{"compound": "Sn2AgMg", "space_group": "P4/mmm", "method": "r2SCAN", "avg. Bader vol. (Mg) [Å³]": 7.2, "avg. Bader vol. (Ag) [Å³]": 23.2, "avg. Bader vol. (Sn) [Å³]": 29.7}
{"compound": "Ca3Tl5Cl12", "space_group": "P-62m", "method": "r2SCAN+rVV10", "avg. Bader vol. (Tl) [Å³]": 28.2, "avg. Bader vol. (Ca) [Å³]": 13.1, "avg. Bader vol. (Cl) [Å³]": 31.1}